With r2SCAN, we obtain for decohesion between adjacent (310) planes in cubic copper (#225) (cleaved between atomic layers spaced 0.56 Å apart) a cleavage stress σ at an opening of 1.4 Å (unrelaxed) of 14.7 GPa, a cleavage stress σ at an opening of 1.9 Å (unrelaxed) of 9.09 GPa, a cleavage stress σ at an opening of 2.6 Å (unrelaxed) of 4.13 GPa and a cleavage stress σ at an opening of 3.6 Å (unrelaxed) of 1.20 GPa.
Calculations on a free-standing (111) film of 3 cation layers cut from polar orthorhombic (Pca21) Hf0.5Zr0.5O2 (polar axis c, Hf and Zr in alternate planes, bare) with LDA on r2SCAN+rVV10 geometries (remark: not checked against measurements) yield a relative energy of the parent bulk polymorph, referenced to bulk monoclinic P21/c of 43.3 meV per cation and a ΔE_vac (P+ surface minus P− surface) of -0.80 eV.